Calculated properties

D03 Fe3Ni by r2SCAN meta-GGA → average volume per atom 11.6 Å³/atom
Nd5Te7 [C2/m] by r²SCAN+rVV10 → formation energy -1.71 eV per atom
Zr3N [#167], (0001) slab by the study of adsorption in HSE06+D4 (starting from r²SCAN's structures) → H adsorption energy (HSE06+D4) -1.42 eV
Sc2OsIr [#225] by r2SCAN meta-GGA → magnetic moment 0.00 μ_B/atom
wurtzite ZnO [#186], Cu(i) defect by r²SCAN, against HSE06's band edges → deepest defect transition level, from the nearer of the VBM and CBM 0.58 eV
beta-InSe, carriers: electrons by HSE06 with spin-orbit coupling where it matters, over all directions → CBM effective mass 0.13 m0; vs observed: InSe (phase not stated): electron mass = 0.143 m_e
Pt6CuGa [Fm-3m], (110) surface by r2SCAN meta-GGA → work function Φ 5.01 eV
Pd13S2 [P-1], (001) surface by the study of adsorption in BEEF-vdW (on RPBE's structures) → BEEF-vdW ensemble uncertainty in the H adsorption energy 0.09 eV, BEEF-vdW ensemble uncertainty in the S adsorption energy 0.20 eV, Bayesian error estimate (BEEF-vdW) for the difference in hydrogen and sulfur adsorption energies 0.16 eV
Sn5O6 [#14] by r²SCAN+rVV10 → modulus of elasticity in shear 29 GPa, E-modulus 67 GPa
KGaSb4 [#62] by HSE06 hybrid DFT → theoretical bandgap energy 0.82 eV
PbZrO4 [#13] by r²SCAN+rVV10 → modulus of elasticity in shear 59 GPa, E-modulus 156 GPa
LaPdIn2 [#63], (170) slab by DFT-LDA → work function Φ 3.56 eV
Ca3Pb2O7 [#36] by r2SCAN meta-GGA → bulk modulus B 120 GPa
TmPdSn [#189] by r2SCAN meta-GGA → average volume per atom 21.0 Å³/atom
Li2VO3 [#12] by r2SCAN meta-GGA → max. atomic moment 0.74 μB, spontaneous magnetization 0.00 T, energy gain of the FM state over the most stable alternative spin configuration -14 meV per magnetic atom
YAl [#63] by r²SCAN+rVV10 → formation energy -0.47 eV per atom
zinc-blende CdTe [F-43m] by HSE06 hybrid DFT → formation energy -0.59 eV per atom; vs observed: formation enthalpy = -92.47 kJ/mol
Sc2S3 [Fddd], Mg on Sc's site by the study of a defect (r²SCAN, against HSE06's band edges, with one trapped carrier's self-interaction removed) → ΔHf of the defect at EF = E_VBM + Eg/2 in its most favorable growth limit 0.62 eV
InOF [Fddd] by r2SCAN meta-GGA → magnetic moment 0.00 μ_B/atom
YPdZn [#62], (101) slab by r²SCAN+rVV10 → E_surf 1.44 J m⁻²
SrNi4O8 [R-3m], (0001) surface, on: cation by r2SCAN meta-GGA (remark: with the H2O split) → E_ads(H2O) on a metal or metalloid ion -2.38 eV, ΔΔE_ads(CO − H2O) at a metal/metalloid ion site 1.99 eV
Th2Mn12P7 [#174], (10-10) slab by r2SCAN meta-GGA → E_surf 1.49 J m⁻²
La3Ni2Ga2 [Pbcm], (111) surface, no spin by r2SCAN meta-GGA → work function Φ 2.69 eV
ordered TiGe1.5Si0.5 [#51], dilute In dopant by r2SCAN meta-GGA → dilute heat of solution of In 0.45 eV, E_sol(In) at the solubility limit 0.45 eV, misfit volume of In 8.9 Å^3
TiFeCoSi [#216] by r2SCAN meta-GGA → formation energy -0.57 eV per atom
Mg2ZnS3 [#36], anion: S by r2SCAN meta-GGA → hydrolysis energy (forming H2S) -0.43 eV per H₂O
La3Cu4Sb4 [#71] by r2SCAN meta-GGA → magnetic moment 0.00 μ_B/atom
Pd4ZnAl3 [#166] by RPBE → DFT-RPBE adsorption energy E_ads of H 0.08 eV
InO [#139], (101) slab by r2SCAN meta-GGA → E_vac − E_VBM 5.28 eV
CdSnSbP [#9] by HSE06 hybrid DFT → formation energy -0.11 eV per atom
SbSe2 [#12], (11-5) slab by r²SCAN+D4 → E_surf 0.33 J m⁻²
TiTaN3 [#62] by HSE06 hybrid DFT → magnetic moment 0.00 μ_B/atom